{"compound": "ordered Hf0.5Zr0.5O2", "space_group": "Cmmm, orthorhombic", "system": "Rh_Hf", "method": "HSE06 hybrid DFT", "remark": "less sure for a partly filled d or f shell; an unsure finite-size correction; the host's gap may be too narrow", "(-3/-5) defect level above the top of the valence band [eV]": 4.96, "(-3/-5) defect level below the bottom of the conduction band [eV]": 0.40}
{"compound": "monoclinic B4C", "space_group": "Cm, monoclinic", "system": "Pd_i", "method": "G₀W₀@r²SCAN + r²SCAN relaxation energies", "remark": "a lower state may be missing; less sure for a partly filled d or f shell; the host's gap may be too narrow; not converged with the cell's size; not checked against measurements", "(+1/0) defect level above the top of the valence band [eV]": 0.76}
{"compound": "m-HfO2", "system": "(H_i + S_O) complex, O site surrounded by 3 Hf atoms averaging 2.08 Å away, m_tot(q = +3) = 0 μB, m_tot(q = +2) = 1 μB", "method": "r2SCAN meta-GGA", "remark": "it has rearranged away from the named sites; one charge is never the lowest (negative U); this method missed its lab check", "(+3/+2) defect level above the top of the valence band [eV]": 1.39, "(+3/+2) defect level below the bottom of the conduction band [eV]": 3.20}
{"compound": "Ag_i in a-SiCN:H ([H] = 21 at.%)", "system": "averaged over cells with only the lowest-energy site of each counted", "method": "HSE06 on r²SCAN geometries", "remark": "not checked against measurements; the glass is a bond-switching model; the guest binds to a flaw of the glass in some cells", "(+1/-1) defect level above the top of the valence band [eV]": 2.03}